A15 V3Sb
functional: r2SCAN
temperature coefficient of resistivity at 300 K: 0.39 % per K
volume resistivity at 77 K: 13 μΩ-cm
resistivity of a 8 nm nanowire along the most favorable of the three axes at 300 K: 160 μΩ-cm
current-weighted average electron MFP ⟨ℓ⟩ at 300 K: 3.1 nm
Drude momentum relaxation time at 300 K: 12 fs
κe (Wiedemann–Franz, 300 K): 5.9 W/m-K

Sr2Pb3 (#127)
functional: PBEsol+SOC
temperature coefficient of resistivity at 300 K: 0.34 % per K
volume resistivity at 77 K: 20 μΩ-cm
resistivity of a 8 nm nanowire along the most favorable of the three axes at 300 K: 110 μΩ-cm
current-weighted average electron MFP ⟨ℓ⟩ at 300 K: 3.4 nm
Drude momentum relaxation time at 300 K: 6.3 fs
κe (Wiedemann–Franz, 300 K): 8.6 W/m-K